Calculated properties

Compound & Case & Theory & Remark & Result \\
\hline
amorphous HfO2 with 6.7 OH per nm² & band of the bend of OH bonded to two Hf (the 2nd highest in wavenumber of 5 such; one mode per cell) at the reacting site before the step O-H* + MoO2Cl2 → O-MoO2Cl* + HCl, 1.2 nm² cell & r²SCAN+rVV10 & such values missed their lab check in r2SCAN+rVV10; one small patch, and a learned potential made the glass & harm. freq. 794 cm^-1; harmonic wavenumber after deuteration (H → D) 596 cm^-1 \\
(101) face of alpha-cristobalite SiO2 carrying 4.9 hydroxyls per square nanometre as single silanols & C atom (in C3H7O2V; bonded to H, O and 2 C) of the adsorbed product of the step O-VO(OiPr)2* + H → O-VO(OiPr)* + iPrOH (earlier: VO(OiPr)3 binds at O-H and loses OiPr as iPrOH), surface coverage 0.61 nm⁻² & HSE06 ΔSCF on r²SCAN+rVV10 geometries & its lab check passed, but had no case like this; the product may have lower forms & C 1s core-level binding energy (CLBE, from the surface's pre-adsorption vacuum level, aligned to one measured peak) 291.58 eV \\